Calculated properties

formula  space group  system  method  result
Mg-Pd-Ga compound MgPd6Ga8  -  (10-11)-oriented film, ≈12-Å-thick layer with the outermost Ga substituted by Al, indices in the ordered crystal's lattice basis  DFT-PBEsol  nearest-neighbor distance averaged over all atoms 2.491 Å; vertical distance between the top and bottom atoms 10.38 Å; distance from a substituted site to the nearest host atom in the film 2.439 Å
MgHfNiZn  F-43m  Cd substituting for Mg, 1 in 8  DFT (r2SCAN)  substitution energy 0.24 eV
potassium iron silver fluoride KFeAgF6  C2  -  optB88-vdW  magnetic moment per atom 0.44 μ_B/atom
molybdenum boride Mo3B2  P4/mbm  aluminum substitutional on molybdenum (6-fold site), 1 of 18 replaced  DFT (LDA)  electronic density of states near the Fermi level (within about 0.4 eV) 0.491 states/eV per atom